| Formula | Symmetry | Functional | Result |
|---|---|---|---|
| Ti$_{2}$CN | Imma | DFT-r2SCAN | width of the hyperbolic range of photon energy 0.00 eV; chroma C* 8; lightness L* 61; redness a* 1; yellowness b* -8; least plasma energy over polarisations 5.69 eV |
| Ho$_{5}$Tl$_{2}$Sb$_{2}$ | Cmce | DFT-r2SCAN | width of the hyperbolic range of photon energy 0.00 eV; chroma C* 3; lightness L* 68; redness a* 2; yellowness b* -1; least plasma energy over polarisations 1.40 eV |
| Zr$_{2}$N | P4$_{2}$/mnm | DFT-r2SCAN | width of the hyperbolic range of photon energy 0.00 eV; chroma C* 2; lightness L* 72; redness a* -1; yellowness b* 2; least plasma energy over polarisations 3.17 eV |
| ScMg$_{3}$Pt$_{4}$ | Pmma | DFT-r2SCAN | width of the hyperbolic range of photon energy 0.00 eV; chroma C* 9; lightness L* 85; redness a* 0.00; yellowness b* 9; least plasma energy over polarisations 5.15 eV |
| PbHgSe | Cmme | r²SCAN+rVV10 | width of the hyperbolic range of photon energy 0.00 eV; chroma C* 10; lightness L* 75; redness a* 1; yellowness b* -10; least plasma energy over polarisations 2.23 eV |
| Pd$_{3}$Sn$_{2}$Sb | Cmcm | r²SCAN+rVV10 | width of the hyperbolic range of photon energy 0.00 eV; chroma C* 7; lightness L* 84.5; redness a* -3; yellowness b* 7; least plasma energy over polarisations 5.55 eV |
| TiNb2C | Cmmm | DFT-r2SCAN | width of the hyperbolic range of photon energy 0.00 eV; chroma C* 4; lightness L* 77.2; redness a* 2; yellowness b* -4; least plasma energy over polarisations 2.54 eV |
| Mg$_{4}$Au$_{2}$In$_{5}$ | P2/m | DFT-r2SCAN | width of the hyperbolic range of photon energy 0.00 eV; chroma C* 2; lightness L* 93; redness a* 1; yellowness b* 1; least plasma energy over polarisations 5.85 eV |
| Mn3Fe | Pmmm | DFT-r2SCAN | width of the hyperbolic range of photon energy 0.00 eV; chroma C* 2; lightness L* 78; redness a* 2; yellowness b* 0.0; least plasma energy over polarisations 2.64 eV |
| Ti$_{8}$C$_{4}$N | R$\bar{3}$m | DFT-r2SCAN | width of the hyperbolic range of photon energy 0.00 eV; chroma C* 4; lightness L* 71.9; redness a* 3; yellowness b* 3; least plasma energy over polarisations 1.79 eV |
| WAl5 | P6322 | DFT-r2SCAN | width of the hyperbolic range of photon energy 0.00 eV; chroma C* 2; lightness L* 79.7; redness a* -2; yellowness b* 0.0; least plasma energy over polarisations 3.70 eV |
| TaAu$_{3}$ | P4/nmm | DFT-r2SCAN | width of the hyperbolic range of photon energy 0.00 eV; chroma C* 5.1; lightness L* 80; redness a* 5; yellowness b* 2; least plasma energy over polarisations 4.10 eV |
| RbAuTe | P6$_{3}$/mmc | DFT-r2SCAN | width of the hyperbolic range of photon energy 0.00 eV; chroma C* 3.4; lightness L* 55; redness a* 1; yellowness b* -3; share of sunlight that a flat surface absorbs 75 % |
| Bi$_{3}$Se$_{4}$ | R$\bar{3}$m | DFT-r2SCAN | width of the hyperbolic range of photon energy 0.00 eV; chroma C* 7; lightness L* 80; redness a* -3; yellowness b* -6; least plasma energy over polarisations 2.18 eV |
| MnNi$_{6}$Ge | P4/mmm | DFT-r2SCAN | width of the hyperbolic range of photon energy 0.00 eV; chroma C* 5; lightness L* 84; redness a* -2; yellowness b* 5; least plasma energy over polarisations 4.62 eV |
| Cu$_{2}$ZnGeTe$_{3}$S | Cm | r²SCAN+rVV10 | width of the hyperbolic range of photon energy 0.00 eV; chroma C* 4; lightness L* 62; redness a* -1; yellowness b* -4; share of sunlight that a flat surface absorbs 67 % |
| CrB-type strontium monosilicide | - | DFT-r2SCAN | width of the hyperbolic range of photon energy 0.00 eV; chroma C* 6; lightness L* 69; redness a* -6; yellowness b* 2; least plasma energy over polarisations 1.44 eV |
| Th$_{3}$Ni$_{3}$Sn$_{4}$ | I$\bar{4}$3d | DFT-r2SCAN | width of the hyperbolic range of photon energy 0.00 eV; chroma C* 5; lightness L* 77.4; redness a* -5; yellowness b* 2; least plasma energy over polarisations 1.48 eV |
| MgAl7 | Fm-3m | DFT-r2SCAN | width of the hyperbolic range of photon energy 0.00 eV; chroma C* 2; lightness L* 95; redness a* -1; yellowness b* 0.0; least plasma energy over polarisations 10.03 eV |
| Sr$_{3}$Rh$_{2}$O$_{7}$ | I4/mmm | DFT-r2SCAN | width of the hyperbolic range of photon energy 0.68 eV; chroma C* 5; lightness L* 59; redness a* -4; yellowness b* 3; least plasma energy over polarisations 0.29 eV |
| La3BiTe2 | P-3m1 | DFT-r2SCAN | width of the hyperbolic range of photon energy 0.00 eV; chroma C* 5; lightness L* 59; redness a* 2; yellowness b* -4; least plasma energy over polarisations 3.31 eV |
| La$_{2}$Al$_{3}$Sn | Pmm2 | DFT-r2SCAN | width of the hyperbolic range of photon energy 0.00 eV; chroma C* 3; lightness L* 73.4; redness a* 3; yellowness b* -1; least plasma energy over polarisations 2.93 eV |
| 1T-TiSe2 | P-3m1 | r²SCAN+D4 | width of the hyperbolic range of photon energy 0.00 eV; chroma C* 18; lightness L* 66; redness a* 15; yellowness b* 10; least plasma energy over polarisations 0.53 eV |
| Ti$_{5}$Al$_{2}$C$_{3}$ MAX phase | - | DFT-r2SCAN | width of the hyperbolic range of photon energy 0.00 eV; chroma C* 2; lightness L* 73.2; redness a* 2; yellowness b* -2; least plasma energy over polarisations 1.57 eV |